r²SCAN gives SnC2O6 (No. 205) a total magnetic moment per atom of 0.00 μ_B/atom.